Computed values

1. zincblende aluminium phosphide [F$\bar{4}$3m, #216]: r²SCAN calculated VBM–CBM gap 1.9 eV [expt.: band gap 2.42 eV (298 K)]
2. tetragonal CoNiIn$_{2}$ [P4/mmm, #123]: r²SCAN mean density of states in a window of roughly ±0.2 eV centred on E$_{F}$ 0.428 states/eV per atom, mean Fermi velocity ⟨v$_{F}$⟩ 6.128 10⁵ m/s, spin polarisation near the Fermi level -21.55 %, maximum local spin moment 1.275 μ_B
3. laurite (ruthenium disulphide), +1.5% biaxial strain in the (001) plane: GGA-PBEsol elastic strain energy 9.630 meV per atom, average in-plane stress (tensile positive) 6.963 GPa
4. monoclinic ordered Sn$_{1.5}$Ge$_{1.5}$N$_{4}$ [Pm, #6], -2% biaxial strain in the (001) plane: PET-OMat-S+D3(BJ) (machine-learned potential) elastic strain energy 7.373 meV per atom, average in-plane stress (tensile positive) -4.314 GPa